First-principles data

Formula; Space group; Functional; Result
Zr2Zn15Al2; #166; r2SCAN; "volume-normalized absorption cross section of a small nanosphere in water (400–700 nm) 7.9 μm²/μm³; volume-normalized absorption cross section of a small nanosphere in water (700–1350 nm) 3.7 μm²/μm³"
Cs2CdBr2Cl2; #139; r2SCAN+SOC; SOC-corrected r2SCAN band gap 3.35 eV
Ag3InTiS4; P-43m; r2SCAN+rVV10; "barycentre of the filled part of the Ti 3d band referenced to the valence band edge Ev -2.65 eV; electron occupation of the 3p subshell per sulfur atom 4.8; barycentre of the filled part of the S 3p band referenced to the valence band edge Ev -3.14 eV"
K4U3O8(AsO4)2; P21/c; r2SCAN; "average QTAIM atomic volume of K 20.5 Å³; average QTAIM atomic volume of U 14.4 Å³; average QTAIM atomic volume of As 8.3 Å³; average QTAIM atomic volume of O 16.9 Å³"
SrCaNiF6; #163; r2SCAN+U; bulk elastic modulus 67 GPa
In12Ga4Ir2O15; #34; r2SCAN; "average QTAIM atomic volume of In 17.4 Å³; average QTAIM atomic volume of Ga 8.6 Å³; average QTAIM atomic volume of Ir 25.5 Å³; average QTAIM atomic volume of O 13.8 Å³"
ScRuSb; #62; r2SCAN; "Im ε_inter at ħω = 3 eV 14; Im ε_inter at ħω = 5 eV 8.7"
LiPaTiO5; #15; r2SCAN; average electron effective mass 20.00 m_e